r²SCAN+U run on SrMn(CO3)2 (P312) finished: highest magnetic moment on any atom = 4.31 μB, magnetization = 0.00 T, energy change from FM to the most stable non-FM ordering = -4 meV per magnetic atom
r²SCAN+U run on SrCa2MnAsF5 (P63mc) finished: highest magnetic moment on any atom = 3.98 μB, magnetization = 0.00 T, energy change from FM to the most stable non-FM ordering = -109 meV per magnetic atom
r2SCAN run on Mn5 N8 Si3 (No. 81) finished: highest magnetic moment on any atom = 3.68 μB, magnetization = 0.20 T, magnitude of the spin polarization at the Fermi level = 99 %, energy change from FM to the most stable non-FM ordering = -341.8 meV per magnetic atom
r2SCAN run on Mo1 O1 S3 Sr2 (No. 1) finished: highest magnetic moment on any atom = 1.16 μB, magnetization = 0.01 T, magnitude of the spin polarization at the Fermi level = 1 %, energy change from FM to the most stable non-FM ordering = -40 meV per magnetic atom